Relaxed structures from a DFT study of Al on Zr's site next to Al on Zr's site in ZrO2 (P21/c)

They can include metastable forms and reference structures, such as a clean host or a free molecule. Learned potentials proposed many of the starting structures, and made any amorphous part.

A periodic cell (Al2O96Zr46), relaxed in HSE06:
144
Lattice="-4.2653 -10.3944 -5.2491 4.2653 -10.3944 5.2491 -11.1837 5.1972 5.2491" pbc="T T T"
O -4.047 -10.933 -4.825
Al -3.178 -10.118 -3.389
O -4.801 -9.076 -2.842
O -4.428 -11.718 -2.485
O -4.501 -6.506 -2.459
O -7.71 -9.446 -1.858
O -2.602 -14.709 -1.83
O -2.58 -9.501 -1.771
O -2.586 -4.281 -1.848
Zr -6.004 -10.605 -1.546
Zr -6.039 -5.376 -1.483
Zr -3.802 -13.208 -1.111
Zr -8.952 -8.016 -1.084
Zr -3.788 -7.998 -1.106
O -2.077 -17.348 -0.776
O -7.25 -12.069 -0.78
O -2.084 -12.124 -0.772
O -12.418 -6.87 -0.771
O -7.255 -6.87 -0.766
O -2.093 -6.874 -0.789
O -5.362 -9.108 -0.156
O -0.193 -3.799 -0.163
O -0.219 -14.395 -0.113
O -5.375 -14.322 -0.127
O -10.534 -9.131 -0.124
O -0.23 -9.11 -0.125
O -10.545 -3.945 -0.12
O -5.316 -3.893 -0.122
O -4.918 -11.65 0.127
O -10.081 -6.463 0.128
O -4.921 -6.431 0.146
O -3.044 -13.906 0.798
O -8.194 -8.704 0.792
O -3.051 -8.662 0.806
O -13.522 -3.566 0.838
O -8.187 -3.508 0.78
O -2.989 -3.409 0.785
Zr -6.503 -12.77 1.09
Zr -1.348 -12.787 1.113
Zr -6.487 -7.565 1.105
Zr -1.336 -7.553 1.097
Zr -11.685 -7.525 1.126
Zr -11.743 -2.445 1.104
Zr -6.479 -2.376 1.092
Zr -1.313 -2.244 1.073
Zr -1.395 -17.962 1.184
Zr -4.263 -15.367 1.523
Zr 0.88 -15.4 1.531
Zr -9.421 -10.176 1.529
Zr -4.245 -10.164 1.52
Zr 0.877 -10.156 1.501
Zr -9.402 -4.976 1.523
Zr -4.218 -4.933 1.52
Zr 0.899 -4.935 1.525
Zr -4.258 0.232 1.533
O -7.715 -11.312 1.85
O -2.539 -11.294 1.838
O -7.698 -6.096 1.844
O -2.527 -6.061 1.824
O -7.696 -0.911 1.835
O -2.552 -16.502 1.87
O -12.884 -6.062 1.889
O -2.561 -0.895 1.868
O -5.824 -14.265 2.498
O -0.653 -14.25 2.511
O -10.981 -9.055 2.505
O -5.824 -9.069 2.49
O -0.671 -9.057 2.497
O -10.982 -3.874 2.498
O -5.81 -3.857 2.498
O -0.659 -3.834 2.479
O -5.815 1.335 2.503
O -5.37 -16.926 2.746
O -0.203 -6.536 2.744
O -10.532 -1.34 2.737
O -10.525 -11.757 2.769
O -5.375 -11.734 2.751
O -0.203 -11.717 2.751
O -10.514 -6.534 2.752
O -5.361 -6.522 2.759
O -5.361 -1.326 2.751
O -8.624 -14.696 3.381
O -3.489 -14.68 3.414
O -8.658 -9.53 3.425
O -3.487 -9.495 3.405
O 1.699 -9.529 3.36
O -8.645 -4.297 3.411
O -3.47 -4.279 3.399
O -8.633 0.911 3.378
Zr -6.927 -15.823 3.716
Zr -12.084 -10.655 3.724
Zr -6.967 -10.658 3.728
Zr -1.782 -10.615 3.726
Zr -12.062 -5.435 3.747
Zr -6.939 -5.427 3.728
Zr -1.764 -5.415 3.72
Zr -12.065 -0.19 3.717
Zr -6.922 -0.224 3.726
Zr 0.558 -13.146 4.145
Zr 0.5 -8.066 4.123
Zr -4.698 -8.026 4.144
Zr -9.837 -2.804 4.136
Zr -9.79 2.371 4.065
Zr -9.871 -13.347 4.176
Zr -4.705 -13.214 4.156
Zr -9.849 -8.038 4.152
Zr -4.682 -2.821 4.158
O 2.337 -12.025 4.41
O -8.133 -6.929 4.443
O -8.196 -12.182 4.464
O -2.998 -12.083 4.469
O -2.991 -6.887 4.456
O -8.141 -1.685 4.451
O -6.264 -9.16 5.103
O -1.103 -9.128 5.121
O -6.267 -3.941 5.122
O -10.992 -11.792 5.412
O -5.868 -11.698 5.371
O -0.64 -11.645 5.369
O -10.955 -6.481 5.374
O -5.823 -6.483 5.405
O -0.651 -6.46 5.373
O -5.81 -1.269 5.376
O -10.966 -1.196 5.361
O -9.092 -8.717 6.038
O -3.93 -8.721 6.015
O 1.233 -8.72 6.02
O -9.101 -3.467 6.021
O -3.935 -3.522 6.029
O -9.108 1.757 6.025
Zr -2.233 -7.575 6.333
Zr -7.396 -7.593 6.354
Zr -7.383 -2.383 6.36
Zr -5.146 -10.215 6.731
Zr -5.181 -4.985 6.795
O -8.605 -6.09 7.02
O -8.599 -11.31 7.096
O -3.474 -6.145 7.107
O -8.582 -0.882 7.079
O -6.684 -9.085 7.708
O -6.756 -3.873 7.734
O -6.383 -6.514 8.091
Al -8.007 -5.473 8.638
O -7.138 -4.658 10.074

A periodic cell (Al2O96Zr46, charge -2), relaxed in HSE06:
144
Lattice="-4.2653 -10.3944 -5.2491 4.2653 -10.3944 5.2491 -11.1837 5.1972 5.2491" pbc="T T T"
Zr -3.374 -10.211 -3.801
O -4.925 -9.073 -2.807
O -4.487 -6.527 -2.47
O -4.506 -11.73 -2.445
O -2.559 -14.705 -1.883
O -7.735 -9.463 -1.86
O -2.602 -9.493 -1.863
O -2.58 -4.273 -1.86
Zr -6.062 -10.631 -1.517
Zr -6.035 -5.402 -1.507
Zr -3.789 -13.241 -1.119
Zr -8.962 -8.022 -1.095
Zr -3.794 -8.032 -1.12
O -2.119 -17.297 -0.768
O -7.3 -12.053 -0.751
O -2.097 -12.101 -0.791
O -12.415 -6.882 -0.79
O -7.261 -6.875 -0.783
O -2.106 -6.881 -0.782
O -0.202 -14.359 -0.124
O -5.367 -14.323 -0.138
O -10.514 -9.155 -0.128
O -5.363 -9.127 -0.146
O -0.22 -9.125 -0.139
O -0.205 -3.981 -0.128
O -10.534 -3.938 -0.141
O -5.344 -3.909 -0.139
O -4.933 -11.668 0.141
O -10.078 -6.472 0.114
O -4.931 -6.454 0.141
O -13.394 -3.507 0.747
O -3.006 -3.507 0.748
O -3.021 -13.921 0.762
O -8.188 -8.72 0.76
O -3.03 -8.711 0.768
O -8.184 -3.514 0.763
Zr -1.381 -17.986 1.11
Zr -6.512 -12.767 1.098
Zr -1.325 -12.773 1.101
Zr -11.637 -7.578 1.095
Zr -6.513 -7.583 1.097
Zr -1.333 -7.574 1.101
Zr -11.681 -2.383 1.07
Zr -6.498 -2.369 1.102
Zr -1.3 -2.37 1.115
Zr -4.25 -15.37 1.52
Zr 0.892 -15.381 1.519
Zr -9.451 -10.229 1.543
Zr -4.249 -10.175 1.523
Zr 0.945 -10.132 1.512
Zr -9.413 -4.979 1.511
Zr -4.241 -4.952 1.516
Zr 1.01 -5.035 1.506
Zr -4.264 0.222 1.541
O -7.696 -11.298 1.849
O -2.55 -11.312 1.841
O -12.821 -6.097 1.839
O -7.713 -6.115 1.836
O -2.549 -6.106 1.84
O -2.552 -16.513 1.857
O -7.713 -0.911 1.853
O -2.569 -0.928 1.871
O -5.816 -14.251 2.488
O -0.653 -14.256 2.494
O -5.8 -9.056 2.49
O -0.654 -9.066 2.488
O -10.962 -9.014 2.498
O -10.981 -3.857 2.479
O -5.814 -3.853 2.471
O -0.619 -3.89 2.491
O -5.821 1.353 2.502
O -5.379 -16.905 2.743
O -0.206 -6.549 2.743
O -10.527 -1.311 2.749
O -5.363 -11.721 2.758
O -0.217 -11.726 2.762
O -10.499 -6.508 2.754
O -5.377 -6.522 2.773
O -5.391 -1.314 2.793
O -10.326 -11.481 2.987
O -8.659 -14.652 3.371
O -3.475 -14.67 3.393
O -3.475 -9.478 3.397
O 1.692 -9.512 3.411
O -8.567 -9.403 3.386
O -8.641 -4.289 3.367
O -3.471 -4.259 3.381
O -8.657 0.91 3.409
Zr -6.976 -15.809 3.69
Zr -12.049 -10.67 3.706
Zr -6.951 -10.614 3.734
Zr -1.778 -10.615 3.725
Zr -12.085 -5.416 3.716
Zr -6.949 -5.421 3.727
Zr -1.776 -5.412 3.709
Zr -12.073 -0.219 3.733
Zr -6.986 -0.235 3.773
Zr -9.922 -13.217 4.074
Zr -4.701 -13.209 4.147
Zr 0.541 -13.164 4.15
Zr 0.485 -8.053 4.133
Zr -9.833 -8.02 4.145
Zr -9.839 -2.823 4.14
Zr -4.701 -8.016 4.16
Zr -4.739 -2.82 4.178
Zr -9.899 2.452 4.163
O -8.131 -12.101 4.464
O -2.995 -12.076 4.472
O 2.264 -12.014 4.478
O -3.001 -6.875 4.464
O -8.171 -6.842 4.513
O -8.15 -1.729 4.483
O -11.424 -14.582 4.918
O -6.255 -9.132 5.13
O -1.116 -9.133 5.115
O -6.287 -3.958 5.054
O -10.998 -11.742 5.434
O -5.807 -11.668 5.386
O -0.654 -11.659 5.392
O -10.961 -6.46 5.381
O -5.832 -6.469 5.435
O -0.663 -6.454 5.372
O -10.946 -1.294 5.374
O -5.927 -1.349 5.484
O -10.803 3.728 5.579
O -9.077 -8.697 6.038
O -3.916 -8.708 6.023
O 1.204 -8.716 6.026
O -9.031 -3.497 6.001
O -3.921 -3.53 6
O -9.014 1.634 5.998
Al -7.509 -2.414 6.172
Zr -7.413 -7.515 6.405
Zr -2.246 -7.545 6.354
Zr -5.139 -10.157 6.784
Zr -5.254 -4.881 6.79
O -8.59 -11.297 7.088
O -3.484 -6.102 7.095
O -8.452 -1.007 7.066
O -8.612 -6.079 7.157
O -6.651 -3.478 7.519
O -6.694 -8.986 7.753
O -6.407 -6.343 8.139
Al -8.02 -5.424 8.891

A periodic cell (Al2O96Zr46), relaxed in DD-r2SCAN (20.6% exact exchange):
144
Lattice="-4.2734 -10.3983 -5.2344 4.2734 -10.3983 5.2344 -11.1317 5.1992 5.2344" pbc="T T T"
O -4.044 -10.942 -4.818
Al -3.187 -10.136 -3.373
O -4.806 -9.087 -2.831
O -4.405 -11.717 -2.488
O -4.489 -6.515 -2.459
O -2.621 -14.742 -1.802
O -7.709 -9.47 -1.835
O -2.6 -4.303 -1.823
O -2.6 -9.53 -1.748
Zr -5.989 -10.604 -1.544
Zr -6.025 -5.375 -1.479
Zr -3.795 -13.207 -1.107
Zr -8.933 -8.014 -1.079
Zr -3.782 -7.998 -1.102
O -2.048 -17.385 -0.796
O -2.061 -12.154 -0.789
O -7.218 -12.092 -0.793
O -12.369 -6.893 -0.785
O -7.221 -6.895 -0.782
O -2.073 -6.902 -0.806
O -0.202 -3.808 -0.157
O -0.227 -14.4 -0.105
O -5.366 -14.331 -0.12
O -10.515 -9.135 -0.115
O -5.354 -9.113 -0.149
O -0.238 -9.116 -0.117
O -10.523 -3.948 -0.112
O -5.306 -3.896 -0.115
O -4.895 -11.654 0.119
O -10.044 -6.463 0.122
O -4.897 -6.433 0.138
O -3.047 -13.889 0.816
O -8.183 -8.688 0.81
O -3.056 -8.644 0.824
O -8.176 -3.487 0.797
O -2.986 -3.392 0.796
O -13.497 -3.561 0.856
Zr -6.479 -12.781 1.088
Zr -1.336 -12.798 1.111
Zr -6.462 -7.574 1.102
Zr -1.327 -7.563 1.095
Zr -11.646 -7.532 1.124
Zr -11.709 -2.453 1.101
Zr -6.455 -2.382 1.09
Zr -1.297 -2.246 1.068
Zr -1.38 -17.978 1.177
Zr -4.244 -15.379 1.519
Zr 0.883 -15.41 1.527
Zr -9.391 -10.186 1.527
Zr -4.229 -10.174 1.517
Zr 0.881 -10.165 1.498
Zr -9.371 -4.983 1.52
Zr -4.199 -4.939 1.515
Zr 0.9 -4.944 1.521
Zr -4.241 0.225 1.53
O -2.519 -16.491 1.844
O -7.672 -11.298 1.83
O -2.508 -11.277 1.813
O -7.652 -6.076 1.821
O -2.494 -6.041 1.799
O -7.652 -0.887 1.812
O -2.531 -0.878 1.849
O -12.828 -6.046 1.871
O -5.804 -14.269 2.497
O -0.648 -14.255 2.512
O -10.949 -9.057 2.506
O -5.807 -9.072 2.491
O -0.667 -9.06 2.498
O -10.948 -3.874 2.499
O -5.791 -3.857 2.498
O -0.654 -3.829 2.48
O -5.795 1.337 2.503
O -5.337 -16.935 2.732
O -5.342 -11.74 2.737
O -0.184 -11.723 2.737
O -10.466 -6.538 2.738
O -5.326 -6.525 2.744
O -0.183 -6.54 2.729
O -10.485 -1.342 2.724
O -5.329 -1.328 2.738
O -10.478 -11.768 2.756
O -8.601 -14.719 3.387
O -3.481 -14.71 3.424
O -8.638 -9.556 3.437
O 1.696 -9.551 3.365
O -3.48 -9.521 3.414
O -8.624 -4.32 3.423
O -3.46 -4.299 3.405
O -8.614 0.893 3.392
Zr -6.892 -15.823 3.705
Zr -12.033 -10.653 3.714
Zr -6.933 -10.658 3.72
Zr -1.762 -10.614 3.716
Zr -12.013 -5.433 3.737
Zr -6.903 -5.423 3.718
Zr -1.742 -5.411 3.708
Zr -12.015 -0.187 3.708
Zr -6.889 -0.218 3.717
Zr -4.677 -13.215 4.145
Zr 0.577 -13.144 4.135
Zr 0.514 -8.065 4.111
Zr -9.806 -8.034 4.14
Zr -4.671 -8.024 4.134
Zr -9.797 -2.799 4.125
Zr -4.654 -2.816 4.148
Zr -9.752 2.381 4.059
Zr -9.835 -13.351 4.168
O -8.147 -12.205 4.44
O -2.956 -12.11 4.439
O 2.365 -12.036 4.38
O -8.077 -6.953 4.412
O -2.95 -6.909 4.425
O -8.085 -1.708 4.42
O -6.235 -9.164 5.097
O -1.088 -9.135 5.113
O -6.237 -3.944 5.116
O -0.61 -11.649 5.348
O -10.906 -1.198 5.341
O -10.931 -11.789 5.392
O -5.826 -11.701 5.35
O -10.894 -6.481 5.353
O -5.778 -6.484 5.385
O -0.618 -6.463 5.35
O -5.766 -1.267 5.356
O -9.06 -8.696 6.042
O -3.911 -8.702 6.018
O 1.237 -8.704 6.02
O -3.915 -3.505 6.029
O -9.071 -3.443 6.024
O -9.084 1.788 6.032
Zr -7.35 -7.599 6.338
Zr -2.199 -7.583 6.315
Zr -7.338 -2.39 6.343
Zr -5.108 -10.223 6.715
Zr -5.143 -4.993 6.78
O -8.533 -6.067 6.984
O -8.512 -0.855 7.038
O -8.533 -11.294 7.058
O -3.423 -6.127 7.07
O -6.643 -9.082 7.694
O -6.727 -3.88 7.724
O -6.326 -6.51 8.067
Al -7.945 -5.461 8.608
O -7.088 -4.655 10.054

A periodic cell (Al2O96Zr46, charge -2), relaxed in DD-r2SCAN (20.6% exact exchange):
144
Lattice="-4.2734 -10.3983 -5.2344 4.2734 -10.3983 5.2344 -11.1317 5.1992 5.2344" pbc="T T T"
Zr -3.384 -10.223 -3.782
O -4.933 -9.079 -2.784
O -4.478 -6.534 -2.466
O -4.498 -11.737 -2.439
O -2.573 -14.732 -1.86
O -7.737 -9.487 -1.834
O -2.619 -9.518 -1.835
O -2.595 -4.294 -1.833
Zr -6.051 -10.633 -1.508
Zr -6.024 -5.403 -1.499
Zr -3.785 -13.244 -1.112
Zr -8.944 -8.021 -1.089
Zr -3.793 -8.031 -1.11
O -2.106 -17.322 -0.774
O -7.273 -12.078 -0.757
O -2.082 -12.127 -0.801
O -12.37 -6.907 -0.799
O -7.232 -6.898 -0.792
O -2.092 -6.903 -0.791
O -0.257 -19.787 -0.314
O -0.211 -14.369 -0.115
O -5.361 -14.332 -0.127
O -10.493 -9.162 -0.117
O -5.359 -9.135 -0.133
O -0.23 -9.13 -0.127
O -0.213 -3.984 -0.117
O -10.514 -3.942 -0.13
O -5.339 -3.914 -0.126
O -4.913 -11.675 0.139
O -10.045 -6.474 0.112
O -4.91 -6.459 0.14
O -3.024 -13.912 0.779
O -8.176 -8.706 0.778
O -3.035 -8.698 0.788
O -13.372 -3.492 0.769
O -8.174 -3.499 0.781
O -3.009 -3.493 0.764
Zr -1.37 -18.005 1.108
Zr -6.49 -12.781 1.1
Zr -1.316 -12.785 1.102
Zr -11.601 -7.589 1.098
Zr -6.49 -7.592 1.1
Zr -1.327 -7.583 1.102
Zr -11.646 -2.392 1.072
Zr -6.476 -2.378 1.104
Zr -1.292 -2.377 1.116
Zr -4.233 -15.386 1.52
Zr 0.891 -15.394 1.52
Zr -9.419 -10.238 1.541
Zr -4.235 -10.187 1.524
Zr 0.944 -10.142 1.513
Zr -9.385 -4.988 1.51
Zr -4.227 -4.961 1.518
Zr 1.013 -5.048 1.507
Zr -4.25 0.214 1.542
O -2.526 -16.507 1.841
O -7.655 -11.287 1.833
O -2.524 -11.3 1.824
O -12.767 -6.084 1.822
O -7.672 -6.101 1.821
O -2.525 -6.091 1.823
O -7.673 -0.895 1.836
O -2.545 -0.916 1.858
O -5.797 -14.259 2.491
O -0.651 -14.261 2.499
O -5.783 -9.059 2.495
O -0.653 -9.07 2.493
O -10.93 -9.021 2.502
O -10.951 -3.86 2.482
O -5.799 -3.856 2.48
O -0.615 -3.891 2.493
O -5.806 1.35 2.506
O -5.35 -16.917 2.733
O -5.333 -11.73 2.749
O -0.191 -6.554 2.734
O -10.455 -6.516 2.745
O -10.482 -1.317 2.739
O -0.199 -11.732 2.752
O -5.346 -6.526 2.764
O -5.361 -1.319 2.785
O -10.279 -11.491 2.977
O -8.636 -14.676 3.384
O -3.467 -14.697 3.404
O -3.469 -9.502 3.409
O 1.688 -9.531 3.419
O -8.541 -9.421 3.396
O -8.621 -4.31 3.376
O -3.464 -4.278 3.392
O -8.636 0.888 3.42
Zr -6.944 -15.813 3.685
Zr -12 -10.674 3.698
Zr -6.919 -10.615 3.729
Zr -1.76 -10.616 3.719
Zr -12.038 -5.415 3.71
Zr -6.917 -5.417 3.723
Zr -1.758 -5.41 3.702
Zr -12.024 -0.215 3.727
Zr -6.953 -0.233 3.768
Zr -9.883 -13.219 4.07
Zr -4.675 -13.212 4.14
Zr 0.553 -13.165 4.143
Zr 0.495 -8.053 4.127
Zr -9.794 -8.019 4.138
Zr -9.798 -2.821 4.133
Zr -4.677 -8.014 4.155
Zr -4.717 -2.817 4.177
Zr -9.856 2.453 4.155
O -8.082 -12.125 4.441
O -2.959 -12.101 4.448
O -2.964 -6.897 4.441
O 2.284 -12.028 4.455
O -8.121 -6.861 4.493
O -8.096 -1.752 4.46
O -6.23 -9.135 5.128
O -1.104 -9.14 5.112
O -6.274 -3.952 5.062
O -10.942 -11.746 5.417
O -5.766 -11.672 5.369
O -0.627 -11.665 5.375
O -10.904 -6.462 5.365
O -5.79 -6.468 5.418
O -0.636 -6.459 5.355
O -10.89 -1.295 5.356
O -5.884 -1.353 5.469
O -10.747 3.73 5.562
O -9.046 -8.681 6.044
O -3.899 -8.696 6.026
O 1.207 -8.705 6.03
O -8.994 -3.488 5.999
O -3.902 -3.52 6.004
O -8.977 1.644 6.001
Al -7.462 -2.434 6.152
Zr -2.217 -7.556 6.341
Zr -7.369 -7.524 6.393
Zr -5.103 -10.169 6.769
Zr -5.222 -4.891 6.784
O -8.389 -1.005 7.035
O -8.526 -11.282 7.056
O -8.545 -6.061 7.131
O -3.441 -6.091 7.067
O -6.618 -3.483 7.516
O -6.655 -8.992 7.742
O -6.354 -6.348 8.12
Al -7.968 -5.421 8.869

A periodic cell (Al2O96Zr46), relaxed in r2SCAN:
144
Lattice="-4.2817 -10.4501 -5.2588 4.2817 -10.4501 5.2588 -11.1779 5.2251 5.2588" pbc="T T T"
O -4.05 -11.004 -4.834
Al -3.196 -10.183 -3.386
O -4.817 -9.132 -2.848
O -4.411 -11.774 -2.5
O -4.499 -6.548 -2.468
O -2.628 -14.82 -1.805
O -2.605 -9.58 -1.752
O -7.734 -9.52 -1.839
O -2.606 -4.327 -1.826
Zr -6.008 -10.661 -1.549
Zr -6.042 -5.406 -1.483
Zr -3.808 -13.279 -1.115
Zr -8.965 -8.059 -1.087
Zr -3.796 -8.042 -1.109
O -2.053 -17.476 -0.805
O -7.242 -12.155 -0.801
O -2.067 -12.217 -0.797
O -12.414 -6.928 -0.791
O -7.246 -6.931 -0.789
O -2.079 -6.938 -0.814
O -5.376 -9.159 -0.152
O -0.206 -3.832 -0.158
O -0.231 -14.471 -0.107
O -5.388 -14.403 -0.122
O -10.555 -9.181 -0.117
O -0.243 -9.162 -0.12
O -10.562 -3.969 -0.115
O -5.328 -3.915 -0.117
O -4.91 -11.711 0.12
O -10.077 -6.494 0.125
O -4.912 -6.464 0.141
O -3.059 -13.955 0.824
O -8.213 -8.729 0.818
O -3.068 -8.684 0.832
O -8.206 -3.501 0.806
O -2.998 -3.406 0.805
O -13.545 -3.577 0.863
Zr -1.341 -12.857 1.118
Zr -6.501 -12.84 1.095
Zr -11.688 -7.563 1.132
Zr -6.485 -7.606 1.11
Zr -1.331 -7.596 1.103
Zr -11.752 -2.462 1.108
Zr -6.478 -2.39 1.098
Zr -1.302 -2.254 1.073
Zr -1.383 -18.063 1.182
Zr -4.263 -15.451 1.524
Zr 0.881 -15.483 1.533
Zr -9.428 -10.232 1.532
Zr -4.248 -10.22 1.521
Zr 0.878 -10.21 1.502
Zr -9.408 -5.003 1.524
Zr -4.218 -4.959 1.52
Zr 0.899 -4.964 1.527
Zr -4.26 0.231 1.535
O -2.53 -16.57 1.848
O -7.702 -11.352 1.834
O -2.52 -11.33 1.817
O -7.682 -6.104 1.826
O -2.505 -6.068 1.803
O -7.681 -0.888 1.815
O -12.876 -6.073 1.877
O -2.543 -0.88 1.854
O -5.831 -14.34 2.507
O -0.656 -14.325 2.523
O -10.995 -9.101 2.516
O -5.833 -9.116 2.501
O -0.676 -9.104 2.508
O -10.993 -3.893 2.509
O -5.818 -3.875 2.509
O -0.663 -3.846 2.491
O -5.822 1.345 2.513
O -5.356 -17.02 2.747
O -0.184 -6.574 2.744
O -10.523 -1.35 2.737
O -10.516 -11.829 2.769
O -5.361 -11.8 2.751
O -0.185 -11.782 2.751
O -10.502 -6.571 2.752
O -5.345 -6.558 2.759
O -5.348 -1.335 2.753
O -8.636 -14.795 3.406
O -3.498 -14.786 3.445
O -3.497 -9.571 3.434
O 1.697 -9.602 3.383
O -8.659 -4.345 3.443
O -3.476 -4.323 3.426
O -8.648 0.896 3.412
O -8.673 -9.607 3.457
Zr -6.918 -15.906 3.725
Zr -12.077 -10.711 3.733
Zr -6.961 -10.716 3.74
Zr -1.771 -10.672 3.736
Zr -6.931 -5.455 3.739
Zr -1.75 -5.443 3.728
Zr -12.06 -0.192 3.727
Zr -6.916 -0.223 3.736
Zr -12.057 -5.464 3.758
Zr 0.509 -8.112 4.128
Zr -9.838 -2.818 4.142
Zr -9.795 2.388 4.078
Zr -9.876 -13.421 4.188
Zr -4.701 -13.285 4.162
Zr 0.573 -13.213 4.152
Zr -9.848 -8.079 4.157
Zr -4.694 -8.069 4.15
Zr -4.678 -2.835 4.165
O 2.366 -12.098 4.397
O -8.111 -6.991 4.428
O -2.966 -6.946 4.442
O -8.119 -1.719 4.436
O -8.18 -12.269 4.455
O -2.973 -12.173 4.454
O -6.267 -9.211 5.119
O -1.102 -9.181 5.135
O -6.269 -3.964 5.14
O -10.973 -11.843 5.418
O -5.85 -11.76 5.377
O -0.616 -11.706 5.375
O -10.936 -6.513 5.38
O -5.803 -6.516 5.412
O -0.624 -6.494 5.377
O -5.79 -1.272 5.382
O -10.948 -1.204 5.367
O -3.932 -8.744 6.049
O -9.1 -8.736 6.074
O 1.235 -8.747 6.051
O -9.111 -3.457 6.057
O -3.936 -3.52 6.061
O -9.126 1.801 6.065
Zr -2.214 -7.616 6.347
Zr -7.383 -7.633 6.369
Zr -7.37 -2.396 6.375
Zr -5.137 -10.269 6.743
Zr -5.171 -5.013 6.809
O -8.574 -6.095 7.012
O -8.573 -11.348 7.086
O -3.445 -6.155 7.099
O -8.551 -0.855 7.065
O -6.68 -9.127 7.728
O -6.768 -3.9 7.76
O -6.362 -6.543 8.108
Al -7.983 -5.492 8.646
O -7.128 -4.671 10.094

A periodic cell (Al2O96Zr46, charge -2), relaxed in r2SCAN:
144
Lattice="-4.2817 -10.4501 -5.2588 4.2817 -10.4501 5.2588 -11.1779 5.2251 5.2588" pbc="T T T"
Zr -3.394 -10.27 -3.804
O -4.949 -9.123 -2.8
O -4.488 -6.567 -2.476
O -4.507 -11.797 -2.449
O -2.58 -14.809 -1.864
O -2.626 -9.569 -1.839
O -7.763 -9.538 -1.838
O -2.602 -4.319 -1.837
Zr -6.069 -10.69 -1.512
Zr -6.041 -5.433 -1.502
Zr -3.798 -13.316 -1.12
Zr -8.976 -8.066 -1.096
Zr -3.807 -8.077 -1.118
O -2.111 -17.413 -0.782
O -2.087 -12.192 -0.81
O -7.299 -12.141 -0.766
O -12.412 -6.946 -0.809
O -7.255 -6.936 -0.801
O -2.098 -6.941 -0.8
O -5.384 -14.404 -0.129
O -0.214 -14.442 -0.117
O -10.532 -9.21 -0.119
O -5.381 -9.181 -0.136
O -0.236 -9.177 -0.13
O -10.554 -3.963 -0.132
O -0.216 -4.006 -0.119
O -5.361 -3.933 -0.127
O -4.928 -11.732 0.141
O -10.077 -6.506 0.114
O -4.925 -6.489 0.142
O -3.036 -13.978 0.787
O -8.208 -8.746 0.788
O -3.047 -8.737 0.796
O -13.42 -3.506 0.777
O -8.205 -3.512 0.791
O -3.021 -3.508 0.773
Zr -1.377 -18.087 1.118
Zr -6.513 -12.84 1.107
Zr -1.32 -12.844 1.11
Zr -11.64 -7.622 1.105
Zr -6.513 -7.625 1.108
Zr -1.332 -7.616 1.11
Zr -11.687 -2.398 1.079
Zr -6.499 -2.385 1.112
Zr -1.297 -2.385 1.124
Zr -4.254 -15.456 1.525
Zr 0.89 -15.466 1.525
Zr -9.458 -10.286 1.545
Zr -4.254 -10.233 1.528
Zr 0.941 -10.187 1.516
Zr 1.016 -5.07 1.512
Zr -9.422 -5.008 1.515
Zr -4.247 -4.981 1.523
Zr -4.27 0.219 1.547
O -2.537 -16.585 1.846
O -2.535 -11.354 1.827
O -7.684 -11.34 1.837
O -12.814 -6.111 1.825
O -7.701 -6.126 1.825
O -2.536 -6.118 1.827
O -7.701 -0.894 1.839
O -2.556 -0.917 1.862
O -5.825 -14.329 2.501
O -0.66 -14.331 2.51
O -10.975 -9.066 2.512
O -5.809 -9.104 2.505
O -0.662 -9.115 2.503
O -10.997 -3.879 2.492
O -5.826 -3.874 2.493
O -0.623 -3.91 2.503
O -5.833 1.359 2.516
O -5.368 -17.001 2.748
O -0.192 -6.588 2.748
O -5.352 -11.789 2.762
O -0.2 -11.791 2.767
O -5.366 -6.56 2.779
O -10.492 -6.55 2.759
O -10.52 -1.324 2.752
O -5.38 -1.325 2.801
O -10.315 -11.549 2.99
O -8.671 -14.752 3.405
O -3.484 -14.773 3.426
O -3.485 -9.552 3.43
O 1.69 -9.58 3.438
O -8.576 -9.472 3.419
O -8.657 -4.336 3.398
O -3.482 -4.303 3.413
O -8.672 0.889 3.441
Zr -6.97 -15.897 3.705
Zr -12.046 -10.735 3.716
Zr -6.945 -10.673 3.748
Zr -1.769 -10.674 3.739
Zr -12.084 -5.447 3.73
Zr -6.945 -5.448 3.743
Zr -1.766 -5.442 3.721
Zr -12.07 -0.221 3.747
Zr -6.982 -0.238 3.787
Zr -9.925 -13.288 4.088
Zr 0.489 -8.099 4.143
Zr -9.844 -2.84 4.148
Zr -4.699 -13.282 4.157
Zr 0.55 -13.234 4.161
Zr -9.836 -8.064 4.156
Zr -4.7 -8.059 4.171
Zr -4.741 -2.835 4.193
Zr -9.9 2.462 4.172
O -8.115 -12.189 4.456
O -2.975 -12.165 4.464
O 2.287 -12.091 4.472
O -8.155 -6.899 4.509
O -2.98 -6.934 4.457
O -8.131 -1.765 4.475
O -11.433 -14.669 4.938
O -6.261 -9.181 5.15
O -1.117 -9.187 5.135
O -6.313 -3.968 5.087
O -10.984 -11.805 5.443
O -5.79 -11.728 5.395
O -0.634 -11.722 5.402
O -10.946 -6.493 5.391
O -5.814 -6.496 5.445
O -0.641 -6.489 5.382
O -10.933 -1.302 5.383
O -5.914 -1.362 5.499
O -10.789 3.747 5.588
O -9.035 -3.502 6.03
O -3.925 -3.535 6.036
O -9.015 1.656 6.034
O -9.088 -8.719 6.079
O -3.921 -8.735 6.06
O 1.205 -8.747 6.062
Al -7.493 -2.447 6.176
Zr -7.402 -7.556 6.424
Zr -2.23 -7.587 6.373
Zr -5.132 -10.214 6.798
Zr -5.25 -4.912 6.814
O -8.564 -11.333 7.082
O -3.461 -6.118 7.096
O -8.427 -1.01 7.063
O -8.584 -6.086 7.16
O -6.655 -3.499 7.552
O -6.691 -9.034 7.776
O -6.387 -6.378 8.161
Al -8.005 -5.451 8.91
